Relaxed structures from a DFT study of the reaction C8H17S* + H2 → OctSH + H* at a full inhibitor layer of 1-octanethiol (bound by OctSH → C8H17S* + ½ H2; 5.7 per nm²) on bare Ru(0001)

They can include metastable forms and reference structures, such as a clean host or a free molecule. Learned potentials proposed many of the starting structures, and made any amorphous part.

A slab (C72H153Ru100S9), relaxed in r2SCAN+rVV10 with the first 50 atoms held:
334
Lattice="13.485 0 0 -6.7425 11.6784 0 0 0 35" pbc="T T F"
Ru 0 1.557 6
Ru 2.697 1.557 6
Ru 5.394 1.557 6
Ru 8.091 1.557 6
Ru 10.788 1.557 6
Ru -1.349 3.893 6
Ru 1.348 3.893 6
Ru 4.045 3.893 6
Ru 6.742 3.893 6
Ru 9.439 3.893 6
Ru -2.697 6.229 6
Ru 0 6.229 6
Ru 2.697 6.229 6
Ru 5.394 6.229 6
Ru 8.091 6.229 6
Ru -4.046 8.564 6
Ru -1.349 8.564 6
Ru 1.348 8.564 6
Ru 4.045 8.564 6
Ru 6.742 8.564 6
Ru -5.394 10.9 6
Ru -2.697 10.9 6
Ru 0 10.9 6
Ru 2.697 10.9 6
Ru 5.394 10.9 6
Ru 1.348 0.779 8.126
Ru 4.045 0.779 8.126
Ru 6.742 0.779 8.126
Ru 9.439 0.779 8.126
Ru 12.136 0.779 8.126
Ru 0 3.114 8.126
Ru 2.697 3.114 8.126
Ru 5.394 3.114 8.126
Ru 8.091 3.114 8.126
Ru 10.788 3.114 8.126
Ru -1.349 5.45 8.126
Ru 1.348 5.45 8.126
Ru 4.045 5.45 8.126
Ru 6.742 5.45 8.126
Ru 9.439 5.45 8.126
Ru -2.697 7.786 8.126
Ru 0 7.786 8.126
Ru 2.697 7.786 8.126
Ru 5.394 7.786 8.126
Ru 8.091 7.786 8.126
Ru -4.046 10.121 8.126
Ru -1.349 10.121 8.126
Ru 1.348 10.121 8.126
Ru 4.045 10.121 8.126
Ru 6.742 10.121 8.126
Ru 0.003 1.539 10.248
Ru 2.699 1.559 10.236
Ru 5.395 1.551 10.242
Ru 8.09 1.559 10.232
Ru -1.351 3.899 10.241
Ru 4.05 3.903 10.229
Ru 9.441 3.892 10.229
Ru -2.688 6.227 10.242
Ru 0.005 6.234 10.225
Ru 2.688 6.236 10.238
Ru 8.099 6.227 10.241
Ru 4.041 8.569 10.241
Ru -5.395 10.89 10.246
Ru -0.011 10.901 10.234
Ru 5.391 10.898 10.229
Ru 10.788 1.554 10.254
Ru 1.356 3.905 10.253
Ru 6.76 3.893 10.253
Ru 5.393 6.24 10.256
Ru 1.337 8.543 10.281
Ru -4.044 8.573 10.261
Ru -1.331 8.559 10.283
Ru 6.742 8.564 10.26
Ru -2.709 10.895 10.256
Ru 2.703 10.9 10.265
Ru 1.393 0.797 12.318
Ru 4.085 0.765 12.313
Ru 6.751 0.798 12.295
Ru 9.45 0.761 12.324
Ru 12.127 0.807 12.305
Ru 0.004 3.083 12.295
Ru 2.702 3.147 12.294
Ru 5.385 3.128 12.292
Ru 8.115 3.127 12.317
Ru 10.8 3.117 12.309
Ru -1.346 5.443 12.296
Ru 1.404 5.441 12.323
Ru 4.078 5.417 12.297
Ru 6.729 5.474 12.318
Ru 9.451 5.462 12.284
Ru 8.097 7.736 12.322
Ru -2.712 7.755 12.329
Ru 2.747 7.791 12.323
Ru 5.409 7.796 12.326
Ru -1.337 10.137 12.303
Ru 1.347 10.135 12.297
Ru 4.059 10.147 12.329
Ru 6.77 10.14 12.311
Ru -4.065 10.101 12.353
Ru -0.017 7.822 12.597
S 2.74 1.671 14.029
S 0 5.988 14.034
S 8.025 1.578 14.051
S 12.1 2.352 14.125
S 5.439 4.66 14.117
S 3.954 8.665 14.098
S 9.417 6.907 14.162
S -0.188 9.532 14.176
S -5.515 10.417 14.276
H 10.068 4.878 15.316
H 8.313 5.114 15.331
H 4.104 6.196 15.408
H 7.52 8.266 15.369
H 12.711 0.478 15.494
H 10.96 0.777 15.524
C 9.274 5.604 15.511
H -1.966 8.599 15.506
H 2.329 9.669 15.52
C 11.942 1.249 15.611
C 4.491 5.197 15.621
H -1.908 10.359 15.602
H 6.579 0.58 15.666
C 7.205 1.476 15.703
H 6.55 2.353 15.73
H 3.648 4.503 15.684
H -1.178 4.877 15.74
C 3.028 8.848 15.697
C 7.438 9.315 15.662
C -1.3 9.452 15.666
C 2.151 1.797 15.767
H 1.673 2.779 15.821
C -0.573 5.788 15.775
H 2.449 7.925 15.789
H 6.378 9.551 15.781
H 1.386 1.021 15.863
H -1.239 6.637 15.945
H 3.688 0.634 16.712
H 4.035 2.357 16.663
H 1.094 4.782 16.692
H 8.788 0.53 16.8
C 3.232 1.626 16.816
H 8.871 2.288 16.793
C 0.493 5.685 16.848
H 6.133 5.95 16.778
H 1.186 6.532 16.79
H 4.443 10.029 16.804
C 8.178 1.441 16.862
C 12.106 2.042 16.891
H -0.436 2.602 16.853
H 5.904 4.214 16.907
C 5.366 5.169 16.859
C 9.367 6.23 16.885
C 3.903 9.08 16.909
H -4.268 9.194 16.87
C -5.264 9.651 16.921
H 11.304 2.787 16.962
H -3.188 6.807 16.965
H 8.553 6.95 17.008
H 4.665 8.293 16.976
H 0.12 8.483 16.957
C -0.504 9.383 16.95
H 0.192 10.231 16.988
H -5.095 10.735 16.962
H 10.112 4.476 17.905
H 12.878 0.39 18.036
H 8.366 4.668 17.995
C 9.315 5.22 18.03
C 12.1 1.159 18.133
C 4.562 5.351 18.142
H 3.997 6.291 18.1
H 2.354 9.928 18.147
H 11.144 0.623 18.198
H 6.674 0.691 18.214
C 7.436 1.483 18.194
C 2.621 1.785 18.204
H 3.812 4.551 18.212
H -0.898 4.819 18.244
C -0.184 5.652 18.217
H 2.456 8.184 18.224
H 7.263 8.16 18.169
H -2.067 8.54 18.177
C 3.068 9.095 18.186
C 7.501 9.232 18.199
C -1.39 9.405 18.191
H 6.534 9.745 18.243
H -2.039 10.29 18.164
H 1.798 1.066 18.314
H 6.882 2.429 18.264
H 2.155 2.778 18.275
H -0.785 6.564 18.33
H 4.069 0.623 19.302
H 4.399 2.347 19.295
H -0.193 2.477 19.346
H 1.329 4.603 19.347
H 8.862 0.376 19.369
C 8.341 1.343 19.409
C 3.589 1.608 19.366
C 12.327 1.956 19.41
H 9.124 2.112 19.374
H 6.048 4.421 19.389
C 5.435 5.333 19.39
C 0.757 5.539 19.408
C 9.464 5.912 19.38
H 6.145 6.171 19.352
H 1.499 6.347 19.376
H -3.066 6.456 19.395
H -4.23 9.014 19.432
H 11.562 2.741 19.483
H 8.682 6.675 19.476
H 4.632 8.378 19.479
H 0.102 8.54 19.479
C 3.894 9.191 19.461
C -0.58 9.401 19.48
C -5.192 9.541 19.462
H 4.474 10.123 19.455
H 0.066 10.289 19.502
H -4.945 10.612 19.48
H 10.179 4.217 20.504
H 13.051 0.314 20.598
H 8.442 4.457 20.595
C 9.402 4.989 20.588
H 11.323 0.597 20.739
H 6.773 0.705 20.739
C 12.293 1.107 20.672
C 7.575 1.455 20.72
C 2.881 1.745 20.707
H 2.382 2.724 20.749
H 3.934 4.554 20.717
H -0.745 4.783 20.748
C 4.638 5.397 20.685
C -0.002 5.591 20.729
H 4.019 6.304 20.691
H 7.307 8.102 20.722
H 2.447 8.207 20.712
H -2.061 8.461 20.724
C 3.042 9.131 20.721
C 7.548 9.174 20.738
C -1.436 9.365 20.737
H 2.311 9.95 20.708
H -2.138 10.21 20.727
H 2.074 1.001 20.764
H 7.068 2.429 20.757
H -0.576 6.527 20.772
H 6.582 9.692 20.757
H 8.943 0.318 21.935
H 4.293 0.621 21.886
C 3.785 1.595 21.922
C -0.96 1.911 21.944
H 9.252 2.044 21.933
H 0.022 2.401 21.895
H 4.581 2.35 21.886
H 6.147 4.475 21.914
H 1.447 4.551 21.939
C 5.51 5.371 21.932
C 9.578 5.741 21.901
H 6.198 6.228 21.915
H -2.938 6.26 21.893
H 1.631 6.292 21.946
C 8.447 1.298 21.957
H 11.785 2.721 21.997
C 0.88 5.491 21.964
H 8.814 6.526 21.972
H 4.59 8.383 22.018
H 0.097 8.563 22.019
H -4.198 8.986 21.994
C 3.851 9.196 22.009
C -0.618 9.397 22.02
C -5.167 9.498 22.01
H 4.432 10.127 22.028
H -0.008 10.31 22.039
H -4.938 10.573 22.033
H 13.169 0.254 23.149
H 10.26 4.068 23.063
H 8.53 4.336 23.141
C 9.497 4.853 23.134
C 12.44 1.071 23.211
C 3.022 1.721 23.235
H 4.033 4.526 23.242
C 4.709 5.39 23.227
H 4.061 6.275 23.236
H 2.403 8.185 23.232
H 2.252 9.925 23.247
H 11.452 0.595 23.257
H 6.863 0.69 23.277
H 2.23 0.963 23.263
C 7.664 1.439 23.256
H 7.158 2.412 23.263
H 2.507 2.689 23.255
H -0.656 4.761 23.274
C 0.086 5.568 23.262
H -0.485 6.504 23.275
H 7.37 8.036 23.265
H -2.069 8.412 23.259
C 2.989 9.112 23.261
C 7.565 9.117 23.278
C -1.471 9.332 23.28
H 6.579 9.595 23.27
H -2.195 10.155 23.267
C 9.677 5.626 24.433
H 9.028 0.326 24.525
H 4.406 0.61 24.483
C 8.537 1.303 24.495
C 3.911 1.585 24.463
C -0.806 1.878 24.479
H 9.323 2.064 24.503
H 0.186 2.339 24.467
H 4.693 2.35 24.467
H 1.529 4.548 24.522
H 6.234 4.499 24.488
C 5.588 5.381 24.469
C 0.96 5.482 24.506
H -2.833 6.121 24.46
H 1.682 6.302 24.538
H 6.239 6.26 24.494
H 8.911 6.4 24.535
H -1.54 2.684 24.575
H 4.519 8.35 24.597
H 0.061 8.553 24.605
H -4.202 8.999 24.597
C 3.797 9.17 24.55
C -0.65 9.383 24.561
C -5.177 9.49 24.552
H 4.36 10.105 24.618
H -0.072 10.31 24.62
H -5.002 10.569 24.6
H 9.609 4.974 25.306
H 12.609 1.257 25.374
H 7.957 1.412 25.414
H 3.339 1.687 25.388
H 4.995 5.38 25.386
H 0.365 5.524 25.42
H 3.155 9.103 25.431
H 7.748 9.205 25.445
H -1.284 9.328 25.448

A slab (C72H155Ru100S9), relaxed in r2SCAN+rVV10 with the first 50 atoms held:
336
Lattice="13.485 0 0 -6.7425 11.6784 0 0 0 35" pbc="T T F"
Ru 0 1.557 6
Ru 2.697 1.557 6
Ru 5.394 1.557 6
Ru 8.091 1.557 6
Ru 10.788 1.557 6
Ru -1.349 3.893 6
Ru 1.348 3.893 6
Ru 4.045 3.893 6
Ru 6.742 3.893 6
Ru 9.439 3.893 6
Ru -2.697 6.229 6
Ru 0 6.229 6
Ru 2.697 6.229 6
Ru 5.394 6.229 6
Ru 8.091 6.229 6
Ru -4.046 8.564 6
Ru -1.349 8.564 6
Ru 1.348 8.564 6
Ru 4.045 8.564 6
Ru 6.742 8.564 6
Ru -5.394 10.9 6
Ru -2.697 10.9 6
Ru 0 10.9 6
Ru 2.697 10.9 6
Ru 5.394 10.9 6
Ru 1.348 0.779 8.126
Ru 4.045 0.779 8.126
Ru 6.742 0.779 8.126
Ru 9.439 0.779 8.126
Ru 12.136 0.779 8.126
Ru 0 3.114 8.126
Ru 2.697 3.114 8.126
Ru 5.394 3.114 8.126
Ru 8.091 3.114 8.126
Ru 10.788 3.114 8.126
Ru -1.349 5.45 8.126
Ru 1.348 5.45 8.126
Ru 4.045 5.45 8.126
Ru 6.742 5.45 8.126
Ru 9.439 5.45 8.126
Ru -2.697 7.786 8.126
Ru 0 7.786 8.126
Ru 2.697 7.786 8.126
Ru 5.394 7.786 8.126
Ru 8.091 7.786 8.126
Ru -4.046 10.121 8.126
Ru -1.349 10.121 8.126
Ru 1.348 10.121 8.126
Ru 4.045 10.121 8.126
Ru 6.742 10.121 8.126
Ru 0.005 1.538 10.249
Ru 2.698 1.559 10.237
Ru 5.396 1.55 10.239
Ru 8.09 1.56 10.231
Ru -1.352 3.9 10.24
Ru 4.051 3.905 10.227
Ru 9.44 3.893 10.23
Ru -2.689 6.228 10.242
Ru 0.005 6.236 10.224
Ru 2.689 6.237 10.238
Ru 8.097 6.227 10.247
Ru 4.041 8.569 10.24
Ru -5.396 10.891 10.242
Ru -0.011 10.902 10.234
Ru 5.392 10.898 10.23
Ru 10.789 1.556 10.254
Ru 1.355 3.906 10.252
Ru 6.76 3.893 10.253
Ru 5.393 6.24 10.259
Ru 1.337 8.545 10.281
Ru -4.045 8.573 10.26
Ru -1.331 8.56 10.283
Ru 6.742 8.564 10.261
Ru -2.708 10.897 10.254
Ru 2.704 10.9 10.265
Ru 1.395 0.801 12.327
Ru 4.085 0.767 12.311
Ru 6.751 0.8 12.295
Ru 9.451 0.762 12.322
Ru 12.126 0.81 12.306
Ru 0.004 3.087 12.293
Ru 5.385 3.126 12.289
Ru 8.115 3.128 12.317
Ru 10.801 3.121 12.309
Ru 2.702 3.153 12.288
Ru -1.345 5.445 12.295
Ru 1.403 5.444 12.322
Ru 4.078 5.417 12.302
Ru 6.73 5.47 12.321
Ru 9.452 5.463 12.288
Ru 8.096 7.738 12.325
Ru -2.712 7.759 12.327
Ru 2.747 7.791 12.322
Ru 5.409 7.799 12.328
Ru -4.058 10.108 12.347
Ru -1.335 10.139 12.302
Ru 1.348 10.137 12.297
Ru 4.06 10.15 12.329
Ru 6.773 10.143 12.312
Ru -0.018 7.823 12.598
S 2.74 1.703 14.034
S -0.003 5.99 14.034
S 8.031 1.576 14.05
S 12.092 2.346 14.123
S 5.398 4.607 14.124
S 3.961 8.66 14.09
S 9.413 6.915 14.156
S -0.184 9.536 14.176
S -5.478 10.506 14.249
H 10.014 4.895 15.343
H 6.303 6.889 15.349
H 8.268 5.185 15.372
H 7.791 8.402 15.397
H 12.63 0.483 15.537
H 10.889 0.831 15.531
H 3.482 4.395 15.546
C 9.246 5.649 15.532
H -1.98 8.645 15.512
H 2.272 9.526 15.523
C 11.882 1.278 15.627
C 4.396 4.986 15.647
H 4.131 6.042 15.566
H -1.89 10.405 15.593
H 6.57 0.592 15.661
C 7.208 1.478 15.701
C 2.061 1.832 15.739
H 6.567 2.364 15.725
H -1.217 4.912 15.737
C 3.049 8.778 15.702
C 7.547 9.426 15.665
C -1.299 9.487 15.666
H 6.46 9.511 15.738
H 1.241 1.11 15.78
H 1.65 2.844 15.796
C -0.6 5.815 15.77
H 2.563 7.805 15.816
H -1.256 6.675 15.92
H 6.311 7.023 16.082
H 3.448 0.533 16.734
H 3.958 2.211 16.677
H 1.041 4.799 16.721
H 8.771 0.512 16.812
C 3.087 1.565 16.82
H 8.877 2.27 16.801
H 1.154 6.549 16.798
H 4.387 10.088 16.764
C 8.173 1.431 16.867
C 12.048 2.089 16.895
H -0.485 2.632 16.859
H 11.259 2.849 16.946
C 5.162 4.697 16.924
H 6.151 5.161 16.867
C 0.45 5.711 16.858
C 9.373 6.294 16.896
C 3.908 9.111 16.904
H -4.212 9.509 16.944
C -5.252 9.861 16.948
H 5.339 3.622 17.023
H -3.155 6.826 16.964
H 8.595 7.053 17.011
H 4.715 8.377 16.999
H 0.103 8.505 16.968
C -0.506 9.416 16.952
H 0.204 10.252 16.982
H -5.203 10.955 16.991
H 10.05 4.525 17.938
H 8.313 4.776 18.016
H 4.099 6.236 18.004
H 12.781 0.443 18.072
C 12.013 1.224 18.149
C 9.279 5.298 18.051
H 7.329 8.287 18.137
H 2.324 9.918 18.128
H 6.649 0.707 18.21
H 11.049 0.701 18.21
C 7.42 1.49 18.192
C 2.474 1.798 18.196
H 6.879 2.443 18.25
H 2.067 2.817 18.236
H -0.975 4.886 18.245
C 4.437 5.204 18.168
C -0.243 5.704 18.219
H 2.49 8.18 18.227
H -2.09 8.619 18.182
C 3.068 9.113 18.179
C 7.51 9.368 18.199
C -1.392 9.466 18.191
H 6.516 9.829 18.237
H -2.018 10.368 18.157
H 1.61 1.132 18.324
H 3.528 4.612 18.332
H -0.826 6.629 18.318
H 3.862 0.59 19.32
H 4.279 2.294 19.266
H 6.132 5.883 19.308
H 8.822 0.38 19.396
C 8.309 1.351 19.419
C 3.433 1.6 19.361
C 12.236 2.032 19.421
H 9.098 2.114 19.388
H -0.28 2.546 19.358
H 1.232 4.628 19.37
C 5.316 5.153 19.412
C 0.685 5.579 19.419
C 9.443 5.993 19.397
H 1.448 6.368 19.385
H -3.066 6.496 19.421
H 4.438 10.199 19.441
H 11.477 2.823 19.481
H 5.802 4.169 19.474
H 8.693 6.79 19.481
H 4.645 8.459 19.489
H 0.08 8.579 19.488
H -4.241 9.185 19.461
C 3.884 9.252 19.456
C -0.586 9.452 19.483
C -5.219 9.683 19.482
H 0.075 10.329 19.504
H -5.004 10.76 19.518
H 10.066 4.269 20.53
H 12.943 0.396 20.625
H 8.342 4.592 20.608
C 9.327 5.078 20.607
H 4.038 6.374 20.646
H 6.717 0.741 20.735
C 12.189 1.193 20.689
C 7.526 1.485 20.718
C 2.745 1.807 20.704
H 7.028 2.463 20.737
H 2.285 2.805 20.72
C 4.556 5.408 20.705
C -0.079 5.66 20.735
H 2.452 8.248 20.709
H 7.296 8.203 20.71
H -2.089 8.544 20.726
C 3.028 9.184 20.714
C 7.515 9.28 20.743
C -1.448 9.437 20.736
H 2.28 9.987 20.691
H -2.135 10.294 20.72
H 11.216 0.688 20.751
H 1.91 1.097 20.792
H 3.767 4.651 20.81
H -0.84 4.868 20.76
H -0.632 6.609 20.768
H 6.539 9.779 20.761
H 4.476 2.39 21.848
H 4.139 0.67 21.889
C 3.659 1.658 21.911
H 9.188 2.079 21.949
H -0.086 2.492 21.909
C 5.442 5.382 21.943
C 9.53 5.822 21.921
H 6.185 6.189 21.881
H -2.964 6.295 21.918
H 1.566 6.339 21.95
H 8.87 0.354 21.966
C 8.379 1.337 21.97
C -1.068 2.004 21.957
H 11.678 2.816 22.003
H 6.018 4.446 21.957
H 1.347 4.602 21.954
C 0.799 5.553 21.973
H 8.803 6.643 21.987
H 4.583 8.474 22.024
H 0.07 8.619 22.026
H -4.237 9.105 22.01
C 3.829 9.274 22.005
C -0.635 9.462 22.023
C -5.214 9.604 22.024
H 4.393 10.215 22.019
H -0.014 10.367 22.043
H -4.999 10.682 22.054
H 10.121 4.116 23.085
H 13.054 0.352 23.173
C 12.325 1.171 23.228
C 2.92 1.832 23.231
H 7.082 2.476 23.245
H 2.427 2.812 23.235
H 8.406 4.471 23.156
C 9.399 4.939 23.154
C 4.66 5.505 23.244
H 4.064 6.426 23.22
H 2.393 8.249 23.229
H 2.214 9.986 23.23
H 11.337 0.696 23.272
H 6.77 0.757 23.272
H 2.112 1.092 23.289
C 7.579 1.498 23.255
H 3.937 4.683 23.303
H -0.748 4.858 23.29
C 0.007 5.653 23.271
H -0.549 6.598 23.276
H 7.328 8.126 23.262
H -2.104 8.498 23.258
C 2.963 9.186 23.254
C 7.515 9.207 23.285
C -1.492 9.409 23.28
H 6.527 9.679 23.277
H -2.204 10.243 23.266
C 3.825 1.705 24.448
H 4.625 2.45 24.418
H 4.298 0.719 24.484
C 8.431 1.366 24.509
C -0.925 1.985 24.492
H 9.224 2.12 24.521
H 0.067 2.445 24.482
H 1.431 4.62 24.54
H 6.143 4.581 24.53
C 5.552 5.499 24.477
C 0.881 5.564 24.514
C 9.613 5.701 24.453
H -2.872 6.143 24.485
H 6.255 6.337 24.457
H 1.62 6.37 24.534
C 3.764 9.268 24.546
H 8.912 0.385 24.556
H 11.826 2.791 24.581
H 8.89 6.515 24.551
H 4.498 8.459 24.606
H 0.029 8.611 24.604
H -4.253 9.096 24.607
C -0.673 9.448 24.563
C -5.233 9.577 24.564
H 4.313 10.212 24.607
H -0.087 10.369 24.626
H -5.07 10.658 24.621
H 9.505 5.054 25.326
H 12.486 1.368 25.39
H 7.838 1.49 25.417
H 3.273 1.844 25.379
H 0.289 5.629 25.429
H 4.97 5.574 25.398
H 3.118 9.2 25.425
H -1.309 9.396 25.449
H 7.693 9.278 25.453
